DFT results

baddeleyite-type HfO2, Tc on Hf's site, net spin 2 μB at charge +1 and 3 μB at charge 0 by DD-r2SCAN (remark: the host also self-traps holes; such values missed their lab check) → emission FWHM at 0 K for hole capture in charge state 0 0.47 eV
clean GaN (11-20) facet, neutral Ge atom on Ga's site, lateral cell area of 1.14 nm² by rev-vdW-DF2//r2SCAN+rVV10 (remark: r2SCAN+rVV10 missed its lab check; the reference has a trapped carrier, so it depends on that one's depth) → segregation energy from the fifth atomic layer to the top atomic layer (negative if favourable) -1.21 eV, segregation energy from the fifth atomic layer to the second atomic layer (negative if favourable) -0.51 eV, segregation energy, E(atomic layer 3) − E(atomic layer 5) -0.32 eV, segregation energy from the fifth atomic layer to the fourth atomic layer (negative if favourable) -0.13 eV
AlCl3 on GaN(0001), top Ga atoms three-quarters NH2-terminated and one-quarter NH3-terminated, non-dissociative adsorption, θ = 0.95 nm⁻² by rev-vdW-DF2//r2SCAN+rVV10 (remark: not checked against measurements; the slab has an unscreened polarization field; counts from the monomer, though the vapour can be largely dimers) → E_slab+ads − E_slab − E_ads,free -1.65 eV
reaction Mo(CO)6* + O* → Mo(CO)5* + CO2* on the Mo(321) surface by RPBE//rev-vdW-DF2 (remark: a lower path, on which other bonds change too, may exist) → reaction barrier referenced to the separately adsorbed reactants 2.27 eV
[Fe(H2O)6]³⁺ + C2H2N3⁻ ⇌ [Fe(C2H3N3)(OH)(H2O)4]²⁺ + H2O in water, ligand, in any protonation state: 1,2,4-triazole by ωB97M-V/SMD//B3LYP-D4 with 12 explicit outer waters (remark: this method missed its lab check; the method's mean absolute error on like measurements is 1.8 log units) → log10 of the stability constant at 25 °C 8.3, standard Gibbs free energy of reaction at 25 °C -47.6 kJ mol⁻¹
NiSi (Pnma, No. 62), cleavage along the (100) plane, MnP-type, b < a < c by r²SCAN (remark: this method missed its lab check; r2SCAN probably overstates the clean faces' magnetism; leaves out plastic flow and lattice trapping) → Griffith fracture toughness K_Ic (min. over crack front orientations) 1.02 MPa m^0.5, ideally brittle (Griffith) mode I toughness, maximised over crack front orientation 1.11 MPa m^0.5
thermal ALD of Al3Ta on Al-terminated Al3Ta(110) from Ta((CH3)3CN)(N(CH3)2)3, then Al(CH3)3, doses: 10 Pa for 2 s then 100 Pa for 10 s, with 5 s purges by a mean-field microkinetic model on r2SCAN+rVV10//rev-vdW-DF2 (worse than guessing on published processes) (remark: this model missed its lab check; growth from the precursor alone may be false; the model has no sink for the precursor's carbon, so any that stays limits growth; no growth of Al3Ta, with solid AlN favoured; that may be false, as this functional puts deposition too far uphill; the co-reactant alone keeps depositing its own metal; not yet steady) → net Al growth per cycle at 300 °C 0.80 atoms/nm², net Ta growth per cycle at 300 °C 0.011 atoms/nm²
Zn(CH3)2 + HI → Zn(CH3)I + CH4 (gas-phase protonolysis) by ωB97X-D3(BJ) → reacting Zn-C bond length in reactant 1 1.94 angstrom, Mayer bond index for the Zn-C bond that reacts in the first reactant 1.01, Hirshfeld charge q_Zn in reactant 1 0.48 e, bond distance d(H–I) (reactant 2, reacting bond) 1.61 angstrom, Mayer bond order of the reacting H-I bond in the second reactant 0.99
reaction RuOF4* + B* → RuOF3* + BF* on the Ru(0001) surface by harmonic transition-state theory on r2SCAN+rVV10//rev-vdW-DF2 (remark: the same calculation in rev-vdW-DF2 missed its lab check on barriers; a lower path, on which other bonds change too, may exist) → log10 of the forward rate coefficient in s⁻¹ per surface site at 200 °C, for unit coverages of the reactants 1.1, log10 of the forward rate coefficient in s⁻¹ per surface site at 300 °C, for unit coverages of the reactants 3.2, log10 of the forward rate coefficient in s⁻¹ per surface site at 400 °C, for unit coverages of the reactants 4.7, log₁₀(k_−1/s⁻¹), reverse step, per site with θ = 1 for each reacting adsorbate, T = 300 °C -12.0
W (Im-3m, No. 229), (111) equi-biaxial tensile straining with free Poisson relaxation perpendicular to the plane by GGA-PBEsol → mean in-plane Cauchy stress at a biaxial strain of 0.8% 4.30 GPa, mean in-plane Cauchy stress at a biaxial strain of 2% 10.6 GPa, mean in-plane Cauchy stress at a biaxial strain of 4% 20.2 GPa, mean in-plane Cauchy stress at a biaxial strain of 6% 28.6 GPa, mean in-plane Cauchy stress at a biaxial strain of 8% 35.7 GPa, mean in-plane Cauchy stress at a biaxial strain of 10% 41.5 GPa
wurtzite ZnO (P6_3mc, No. 186), tin replacing zinc next to a missing zinc atom (Sn_{Zn}–v_{Zn}), charge +1, spin 1/2, about C1 symmetry, nucleus: Zn with 4 O at 1.93 to 2.01 Å, 2.01 Å from the atom with the most spin by r2SCAN on HSE06 geometries → quadrupole coupling constant of ⁶⁷Zn 11.1 MHz, spin density integrated over the atom's Voronoi cell 0.014 electrons
wurtzite AlN with Mg on 16.7% of the cation sites and Hf on 16.7% of the cation sites, stress-free, one quasi-random Al32Mg8Hf8N48 cell, uniform polarization reversal through the layered hexagonal structure by LDA (remark: the same calculation in r2SCAN+rVV10 missed its lab check; real films switch at far lower fields) → intrinsic coercive field from the maximum slope of the switching path, forward 11.6 MV/cm, backward intrinsic coercive field (maximum-slope estimate from the switching path) 11.3 MV/cm
amorphous In-Ga-Zn oxide (In:Ga:Zn = 1:3:6), In atom (neighbours O at 2.07, 2.13, 2.23, 2.25, 2.26 and 2.27 Å; nearest metal Ga at 3.06 Å; 4.51 Å from the defect) at an O vacancy (charge +1; the missing O was bonded to 1 Ga and 3 Zn; nearest metals Ga at 1.8 Å, Zn at 1.9 Å, Zn at 2.1 Å, Zn at 2.6 Å and Ga at 3.1 Å) by LAK on r2SCAN geometries (remark: not checked against measurements; a learned potential made the glass; the isotropic part lacks core polarization; this form is never the stable one in HSE06) → a_iso(¹¹⁵In) 91.0 MHz, A_min(¹¹⁵In) (hyperfine principal value of smallest magnitude) 87.0 MHz, intermediate-magnitude principal value of the ¹¹⁵In hyperfine tensor 87.0 MHz, principal value of A(¹¹⁵In) with the largest magnitude 98.0 MHz
electron-impact ion-pair formation from gas-phase TiCl(NH2) yielding TiCl⁺ and NH2⁻ by PBE0-D3(BJ)//ωB97X-D3(BJ) (remark: not checked against measurements) → thermodynamic threshold energy at 0 K 10.44 eV
the reaction CH3Cl* → CH3* + Cl* on Si-terminated CoSi2(111) by rev-vdW-DF2 (remark: this method missed its lab check) → forward barrier Ea,fwd, referenced to the adsorbed reactant 1.00 eV, ETS − E(gas-phase reactant) 0.71 eV
Te interstitial within a freestanding 2H-WTe2 monolayer by HSE06 (remark: the same atoms are lower as another defect; such sites, shapes and spins missed their lab check) → net magnetic moment from spin at q = +2 0.0 μB, net magnetic moment from spin at q = +1 1 μB
zinc blende AlN with Mg on 16.7% of the cation sites and V on 8.33% of the cation sites, stress-free, one quasi-random Al36Mg8V4N48 cell by LDA (remark: not checked against measurements) → lattice constant a 4.400 angstrom
4H-SiC, arsenic replacing carbon (As_{C}), at the 2b position with 4 silicon neighbors averaging 1.88 Å away, atoms exchanged with the elements in their pure form by HSE06 (remark: not checked against measurements) → defect formation enthalpy with the Fermi energy at midgap 3.08 eV, favoured charge state with the Fermi energy at the middle of the band gap 1 e, energy of formation for net charge +1 with the electron chemical potential at the VBM 1.51 eV, energy of formation for net charge 0 with the electron chemical potential at the VBM 4.48 eV
β-Si3N4(0001) with NH2 and NH coverages of 6.0 and 6.0 nm⁻², band of the antisymmetric Si-N stretch of N bonded to two C and Si (one mode per cell) at the reacting site after the step N-H* + SiMe2(NMe2)2 → N-SiMe(NMe2)2* + CH4, A_cell = 1.5 nm² by GGA-PBEsol (remark: such values missed their lab check in r2SCAN+rVV10; the product may have lower forms) → ω_harm 651 1/cm
amorphous phase of In-Ga-Zn-O with 5:1:6 cation stoichiometry, Zn atom (bonded to 4 O; 3.86 Å from the defect) at interstitial H (charge -1; as H on metal; nearest metals Zn at 1.7 Å, Zn at 1.7 Å, Zn at 1.8 Å, In at 2.9 Å and Zn at 3.3 Å) by LAK on r2SCAN geometries (remark: such values missed their lab check; a learned potential made the glass; usually not the lowest form at this charge; includes a lasting rearrangement of the glass) → QCC C_Q for Zn-67 28.3 MHz
gaseous C2H5F, name: fluoroethane by r2SCAN-D4//ωB97X-D3(BJ) → adiabatic ionization energy 11.11 eV
CH2C* → CHC* + H* on the Si/Ti-terminated C54-TiSi2(131) surface (lattice parameters a < b < c) by optB88-vdW//rev-vdW-DF2 (remark: not checked against measurements) → reaction energy for separately adsorbed reactants and products 0.55 eV
the reaction Ru(C2H5)Cl(CO)3* + H* → RuCl(CO)3* + C2H6* on Al-terminated RuAl(100) by rev-vdW-DF2 (remark: this method missed its lab check; a much lower path may exist) → reaction barrier referenced to the separately adsorbed reactants 1.64 eV
gas-phase dissociation Ir(Me-amd)(C2H4)2 → Ir(C2H4)2 + Me-amd, Me-amd: N,N'-dimethylacetamidinato by B2GP-PLYP-D3(BJ)//ωB97X-D3(BJ) (remark: not checked against measurements) → bond cleavage energy at 0 K 3.81 eV
formation of the Cl⁺ fragment ion from gaseous InCl(NH2)2⁺ by neutral loss of In(NH2)2 by ωB97M-V//ωB97X-D3(BJ) (remark: not checked against measurements) → ΔE_diss(0 K) 8.16 eV
cyclo[CH2CH2CH2CH2CH2CH] adsorbed on Mo/Si-terminated tetragonal MoSi2(110) by optB88-vdW//rev-vdW-DF2 (remark: the same calculation in rev-vdW-DF2 missed its lab check) → formation energy referenced to gas-phase CH4 and H2 3.68 eV
missing O atom near the interface of amorphous HfO2 with amorphous Al2O3, 3-coordinated site (all Al) in amorphous Al2O3, 3.1 Å away from interface 2 by HISS (remark: one site in one model; shallow levels aren't counted; the defect moves or rebonds away from this site; a lower structure may be missing) → stable defect charge at EF − EV = 0, with EV that of a-HfO2 2 e, q at EF = E_CBM of amorphous HfO2 0.00 e
(0001)-oriented wurtzite AlN between shorted (110)-oriented molybdenum electrodes, 8 cation planes thick, bcc Mo strained to fit the film, abrupt single-domain model, polarized from bottom to top, with one N moved from the film's outermost layer into the electrode at the top interface, one per 42 Å², neutral cell by RPBE on r2SCAN+rVV10 geometries (remark: not checked against measurements) → net energy of relocating that N atom into the electrode 2.60 eV
Al(C2H5)2* + TiI4* → Al(C2H5)2I* + TiI3* on Al3Ti(110) (Al termination) by RPBE//rev-vdW-DF2 (remark: this method puts whole depositions too far uphill) → reaction energy for separately adsorbed reactants and products 0.03 eV
methylated amorphous SiO2 (a model of SiOCH), with 2.8 Si-CH3 and 1.4 OH per nm², tricarbonyl(trimethylenemethane)ruthenium adsorbed on a full inhibitor layer of 1,3-dimethylimidazol-2-ylidene (bound by IMe + H* → C5H9N2*; 0.7 per nm²), 1.45 nm² cell by transition-state theory on optB88-vdW//r2SCAN+rVV10 (remark: not checked against measurements; one patch of a glass that a learned potential made; the slab may have a lower form; with estimated vibrations) → log10 of the first-order rate constant for molecular desorption in s⁻¹ at 150 °C 10.6, log10 of the first-order rate constant for molecular desorption in s⁻¹ at 250 °C 12.0, log10 of the first-order rate constant for molecular desorption in s⁻¹ at 350 °C 12.9
gas-phase reaction Sc(SMe)3 → Sc(SMe)2 + SMe by a collision-limit estimate on ωB97M(2)//PBE0-D3(BJ) (remark: not checked against measurements) → log10 k∞ (s⁻¹), upper bound, 200 °C -21.9, log10 k∞ (s⁻¹), upper bound, 300 °C -14.9, log10 k∞ (s⁻¹), upper bound, 400 °C -9.9
Mn at the coincidence interface of Cu(111) with O-terminated α-quartz SiO2(0001), one solute atom per 0.66 nm², matched at 4:1 surface cells, rotated by 0°, SiO2 strained by 2.8% and 2.8% by GGA-PBEsol (remark: the same calculation in r2SCAN missed its lab check; an idealized interface, with no sites tried inside the SiO2; the fracture surfaces are metastable; the conductor would break within itself first; the bare oxygen-rich face may have a lower form) → Rice-Wang change in work of separation per solute atom, solute on the Cu fracture surface (negative if embrittling) 0.92 eV